Calculations on Ti4VGa in P21/m with r2SCAN meta-GGA yield a maximum local moment m_max of 1.91 Bohr magnetons, a saturation magnetisation μ_0M_s of 0.00 T, an abs(P(EF)) of 0.00 % and an energy of the lowest non-ferromagnetic order relative to the ferromagnetic state of -29 meV per magnetic atom. Calculations on Ag4CdFe2SnO8 in C2/m with r2SCAN meta-GGA yield a maximum local moment m_max of 3.87 Bohr magnetons and an energy of the lowest non-ferromagnetic order relative to the ferromagnetic state of -47 meV per magnetic atom. Calculations on Ni10Co7Fe6Si7O40 in P1 with r2SCAN meta-GGA (remark: the magnetic order is undecided) yield a maximum local moment m_max of 3.76 Bohr magnetons, a saturation magnetisation μ_0M_s of 0.29 T and an energy of the lowest non-ferromagnetic order relative to the ferromagnetic state of -111 meV per magnetic atom. Calculations on spinel AlV2O4 in Fd-3m with r2SCAN meta-GGA yield a maximum local moment m_max of 1.77 Bohr magnetons, a saturation magnetisation μ_0M_s of 0.00 T, an abs(P(EF)) of 0.00 % and an energy of the lowest non-ferromagnetic order relative to the ferromagnetic state of -219 meV per magnetic atom. Calculations on Ga2CrO5 in Cc with r2SCAN+U (remark: the magnetic order is undecided) yield a maximum local moment m_max of 1.91 Bohr magnetons, a saturation magnetisation μ_0M_s of 0.30 T, an abs(P(EF)) of 100 % and an energy of the lowest non-ferromagnetic order relative to the ferromagnetic state of 0.0 meV per magnetic atom. Calculations on SrMn3O4 in C2/c with r2SCAN+U yield a maximum local moment m_max of 3.97 Bohr magnetons, a saturation magnetisation μ_0M_s of 0.00 T and an energy of the lowest non-ferromagnetic order relative to the ferromagnetic state of -172 meV per magnetic atom. With r2SCAN meta-GGA, we obtain for FeZnGaGe in P21/c a maximum local moment m_max of 0.57 Bohr magnetons, a saturation magnetisation μ_0M_s of 0.00 T and an energy of the lowest non-ferromagnetic order relative to the ferromagnetic state of -2 meV per magnetic atom. Calculations on LiYV2O6 in P42/nmc with r2SCAN meta-GGA (remark: the magnetic order is undecided) yield a maximum local moment m_max of 0.83 Bohr magnetons, a saturation magnetisation μ_0M_s of 0.23 T, an abs(P(EF)) of 100 % and an energy of the lowest non-ferromagnetic order relative to the ferromagnetic state of 3.3 meV per magnetic atom. With r2SCAN+rVV10, we obtain for MgV4Pd2 in I4/mmm a maximum local moment m_max of 1.33 Bohr magnetons, a saturation magnetisation μ_0M_s of 0.00 T, an abs(P(EF)) of 0.00 % and an energy of the lowest non-ferromagnetic order relative to the ferromagnetic state of -58 meV per magnetic atom. With r2SCAN meta-GGA, we obtain for PaMoO4 in I41md a maximum local moment m_max of 1.56 Bohr magnetons, a saturation magnetisation μ_0M_s of 0.00 T and an energy of the lowest non-ferromagnetic order relative to the ferromagnetic state of -40 meV per magnetic atom. Calculations on YCoC in Cmcm with r2SCAN meta-GGA yield a maximum local moment m_max of 1.14 Bohr magnetons, a saturation magnetisation μ_0M_s of 0.00 T, an abs(P(EF)) of 0.00 % and an energy of the lowest non-ferromagnetic order relative to the ferromagnetic state of -20 meV per magnetic atom. Calculations on Er8Mn7O24 in P-1 with r2SCAN+U (remark: 4f moments left out) yield a maximum local moment m_max of 3.34 Bohr magnetons, a saturation magnetisation μ_0M_s of 0.68 T, an abs(P(EF)) of 100 % and an energy of the lowest non-ferromagnetic order relative to the ferromagnetic state of 14 meV per magnetic atom. Calculations on K2Mn7Fe4O20(OH)2 in P1 with r2SCAN+U yield a maximum local moment m_max of 3.95 Bohr magnetons, a saturation magnetisation μ_0M_s of 0.34 T and an energy of the lowest non-ferromagnetic order relative to the ferromagnetic state of -85.3 meV per magnetic atom. Calculations on NiTi2NbN5 in Cm with r2SCAN meta-GGA yield a maximum local moment m_max of 1.45 Bohr magnetons and a saturation magnetisation μ_0M_s of 0.24 T. Calculations on IrO3F in P21/c with r2SCAN+rVV10 (remark: the magnetic order is undecided) yield a maximum local moment m_max of 0.51 Bohr magnetons, a saturation magnetisation μ_0M_s of 0.17 T, an abs(P(EF)) of 26 % and an energy of the lowest non-ferromagnetic order relative to the ferromagnetic state of -1 meV per magnetic atom. With r2SCAN+U+rVV10, we obtain for MoBr2F in C2/c a maximum local moment m_max of 1.73 Bohr magnetons, a saturation magnetisation μ_0M_s of 0.00 T and an energy of the lowest non-ferromagnetic order relative to the ferromagnetic state of -17 meV per magnetic atom.